Ru (space group P6₃/mmc, hexagonal), carbon interstitial at a coherent twin boundary (CTB) lying on (101̄2) by r2SCAN meta-GGA => Bader charge on C at the most stable fault site -0.86 e, nearest-neighbour distance of C at the lowest-energy site in the fault 1.989 Å, Q_Bader(C), far from the fault -0.90 e, distance between C and its closest neighboring atom, far from the fault 1.998 Å, V_rel (far from the fault) 7.8 Å^3